Calculated properties

Calculations on copper(II) tantalate (CuTa2O6) [Imm2, orthorhombic] with HSE yield a V/N of 12 A^3/atom.

Calculations on CaScTaIr2 [I-4m2] with PET-MAD-S 1.6 (machine-learned potential) yield a V/N of 21 A^3/atom.

With SevenNet-0 (machine-learned potential), we obtain for Sc2YSb3 [I4/mmm, tetragonal] a V/N of 28 A^3/atom.

With r²SCAN, we obtain for AgLa2As [Cmcm, orthorhombic] a V/N of 30 A^3/atom.

With r²SCAN, we obtain for YAsSe [Pnma, orthorhombic] a V/N of 22 A^3/atom.

Calculations on Mg4In4Sn [I4/mmm] with MACE-MPA-0 (machine-learned potential) yield a V/N of 24 A^3/atom.

Calculations on ScMn2Al5 [I4/mmm] with PET-OMat-S (machine-learned potential) yield a V/N of 15 A^3/atom.

With GGA-PBEsol, we obtain for Cd2Be3MgSe6 [P1, triclinic] a V/N of 22 A^3/atom.

With PET-OMat-S (machine-learned potential), we obtain for Co2PdSi2 [P4/mbm] a V/N of 12 A^3/atom.

With r²SCAN, we obtain for CoHfGe2 [P4/nmm, tetragonal] a V/N of 16 A^3/atom.

With GGA-PBEsol, we obtain for HfZr2TiS2O6 [C2] a V/N of 16 A^3/atom.

With SevenNet-l3i5 (machine-learned potential), we obtain for Mn2NbTa3 [P4/mmm, tetragonal] a V/N of 16 A^3/atom.

With HSE, we obtain for GaInAs2 [Pmc21] a V/N of 26 A^3/atom.

With GGA-PBEsol, we obtain for Nb4Sn3 [I4/mmm] a V/N of 19 A^3/atom.

With r²SCAN, we obtain for Sn2Pb2SSe3 [C2/m, monoclinic] a V/N of 28 A^3/atom.

With r²SCAN+D3(BJ), we obtain for Bi2ZnO6 [P-31m, trigonal] a V/N of 13 A^3/atom.